Calculated properties

crystal & space group & case & method & remark & result & experimental value \\
\hline
Ba3Bi2V3O14 & P-1 & - & r2SCAN & - & volume 16 Å³/atom & - \\
Ca4Zn2N & I4_1/amd & - & r2SCAN & - & bulk modulus K 43 GPa & - \\
rutile MgF2 & P42/mnm & - & r2SCAN & - & density 3.18 g cm⁻³; energy above the convex hull of competing phases -3803 meV/atom; crystal binding energy relative to isolated atoms 4.99 eV per atom & density 3.177 g/cm³ (tetragonal, single crystal, 298 K), cohesive energy 4.91 eV per atom (heats of formation) \\
Ti2P & Pnma & - & r2SCAN & - & net magnetization 0.0 Bohr magnetons per atom & - \\
D019 Ni3In & - & - & r2SCAN, at 300 K with vibrations & - & V(300 K) from r2SCAN with phonon contributions 12.85 Å³/atom & - \\
Y5Ru & C2/m & - & r2SCAN, from the Fermi surface & - & mean plasma energy ħω_p 1.85 eV & - \\
Mn2Co (131) & Cmcm & - & r2SCAN & - & specific surface energy 2.1 J/m² & - \\
La6Al11NbO28 & C2 & - & r2SCAN & - & density 4.85 g cm⁻³; energy above the convex hull of competing phases 40 meV/atom; crystal binding energy relative to isolated atoms 6.69 eV per atom & - \\
Mg5VO6 & C2/m & - & r2SCAN+U, with HSE06's ε∞ & - & static ε_r 10 & - \\
Ca4LaTe5 & I4/mmm & - & PBEsol & - & net magnetization 0.0 Bohr magnetons per atom & - \\
ScInTe3 & R3m & temperature: 300 & r2SCAN+rVV10 & - & maximum directional lattice thermal conductivity at 300 K from the Boltzmann transport equation with r2SCAN 5.56 W/(m·K); directionally averaged lattice thermal conductivity κ_l at 300 K for a monoisotopic composition (Peierls–Boltzmann equation, r2SCAN) 4.20 W/(m·K); 4ph scattering rate Γ_4ph normalised by the total rate for heat-carrying modes at 300 K (BTE with r2SCAN force constants) 11.8 %; mean free path above which phonons carry half of the heat at 300 K (Boltzmann transport, r²SCAN) 39.1 nm; lattice contribution to the thermal conductivity along a at 300 K (Boltzmann transport, r2SCAN functional) 5.56 W/(m·K); r2SCAN lattice thermal conductivity κ_L in the b direction at 300 K from the phonon Boltzmann equation 5.56 W/(m·K) & - \\
Na2GeSe3 (021) & P2_1/c & - & r2SCAN & - & specific surface energy 0.3 J/m² & - \\
CaLaC & C2/m & - & r2SCAN & - & volume 31 Å³/atom & - \\
PbPt2Te3 & P-3m1 & - & rev-vdW-DF2 & - & net magnetization 0.0 Bohr magnetons per atom & - \\
BeTe & F-43m & - & r2SCAN+rVV10 & - & volume 23 Å³/atom & - \\
Zr5Sn3N & P63/mcm & - & phonons alone in r2SCAN, at 300 K & - & r2SCAN electron mean free path at 300 K 3.7 nm & - \\
PbAu2F8 & P-1 & - & r2SCAN+rVV10 & - & maximum directional lattice thermal conductivity at 300 K from the Boltzmann transport equation with r2SCAN 3.50 W/(m·K) & - \\
TiV5C6 & C2/m & - & r2SCAN & - & spread of SC gap Δ(k) over the FS, r2SCAN 55 %; r2SCAN superconducting coherence length in the clean limit 19 nm; London magnetic penetration depth of the defect-free crystal from r2SCAN 56 nm; twice the first moment of the Eliashberg function α²F(ω) in r2SCAN 1429 meV²; logarithmic average phonon frequency ω_log in r2SCAN 30.2 meV & - \\
Sc4Ru7Ge6 & Im-3m & - & r2SCAN & - & intermediate-to-maximum principal plasma frequency ratio 1; integrated solar absorptance A_sol of an optically flat surface 45 %; visible light transmission (VLT) at 10 nm film thickness 19 %; plasmonic quality factor −ε_1/ε_2 at 300 nm 0.407; reflectance R at λ = 300 nm 56 %; reflectivity difference ΔR between polarisations at λ = 300 nm 0 points & - \\
CaMg3Si4O12 & C2 & - & MPB, on r2SCAN with the gap of HSE06 & - & lower wavelength bound of a waveguide's anomalous-dispersion regime 586 nm & - \\
Aurivillius-phase barium bismuth niobate & - & - & r2SCAN & - & volume 14 Å³/atom & - \\
In7AlSb8 & F-43m & (331) surface & r2SCAN+rVV10 & may be polar & specific surface energy 0.7 J/m² & - \\
CaAuP & P6_3/mmc & - & PBEsol & - & net magnetization 0.0 Bohr magnetons per atom & - \\
Y6P5 & C2/m & - & r2SCAN+rVV10 & - & elastic shear modulus 56 GPa; tensile modulus 136 GPa & - \\